Computed values

formula, space group, case, theory, remark, bulk modulus [GPa]
cubic Ti3W5, Im-3m, -, MACE-MPA-0 (machine-learned potential), -, 202
tetragonal La5Ga2Sn, I4/mcm, -, PET-OMat-S (machine-learned potential), -, 39
tetragonal Nb8Re, I4/mmm, -, GFN1-xTB (tight binding), -, 103
orthorhombic C8H6I2N2, Pca2_1, -, rVV10, -, 11
triclinic C16H4F6P2O2, P-1, -, rVV10, -, 16
Ta2HfGe3C6, P3m1, -, DFT-r2SCAN, -, 180
K2Na2PoS, P4/nmm, -, DFT-PBEsol, -, 19
tetragonal HfRhIn5, P4/mmm, -, DFT-PBEsol, -, 95
tetragonal Ag8Co, I4/mmm, -, SevenNet-l3i5 (machine-learned potential), not the ground state, 110
rhombohedral Pt3Fe4, R3, -, DFT-PBEsol, -, 220
orthorhombic Co6CdCu2Si3, Cmmm, -, PET-OMat-S (machine-learned potential), -, 171
MgCoMn2B, P4/mmm, -, PET-OMat-S (machine-learned potential), -, 106
monoclinic LuHOSe, P2_1/m, -, DFT-r2SCAN, -, 75
Fr2NiF6, Fm-3m, -, PET-MAD-S 1.6 (machine-learned potential), -, 30
Mn5CoZn4, P4/mmm, -, DFT-PBEsol, -, 148
rhombohedral MgSc2HfO6, R3, -, DFT-PBEsol, -, 173
La2CoPtC, P4/mmm, on the lattice of La2CoAuC, DFT-HSE06, doubtful, 57
Cu2Ge2PBi3, C2, -, PET-MAD-S 1.6 (machine-learned potential), -, 55
orthorhombic Ti2CoRuGe2, Pmc2_1, -, DFT-PBEsol, -, 178
Y4Ag3Zn, P4/mmm, -, PET-MAD-S 1.6 (machine-learned potential), -, 66
W2NbAl5, I4/mmm, on the lattice of Ti2NbAl5, PET-OMAD-S (machine-learned potential), -, 137
rhombohedral ordered Cd0.25Hg0.5Zn0.25Te, R3m, -, vdW-DF2, -, 28
orthorhombic BaSrAu2Sn, Imm2, "47% unlike-species pairs, Imm2 ordering", PET-MAD-S 1.6 (machine-learned potential), -, 46
orthorhombic KAgF2, Pmma, -, SevenNet-0 (machine-learned potential), -, 39
Gd2Ni2In, P4/mbm, -, DFT-PBEsol, -, 88
rhombohedral YNi2TaO6, R3, -, DFT-r2SCAN, -, 168
tetragonal Ag8Pb, I4/mmm, -, PET-OMat-S (machine-learned potential), -, 75
tetragonal FePt2Zn, P4/mmm, -, MACE-MPA-0 (machine-learned potential), -, 193
FeCo2Al3, I4/mmm, I4/mmm order with 67% unlike pairs, EAM (force field), -, 129
tetragonal CaCu6Ga2, P4/mmm, same cell size and shape as CaCu6Si2, PET-OMAD-S (machine-learned potential), -, 122
tetragonal NbTi3P2, I4mm, -, PET-OMat-S (machine-learned potential), -, 161
trigonal Na2Nb2Se3O, P3m1, -, DFT-PBEsol, -, 79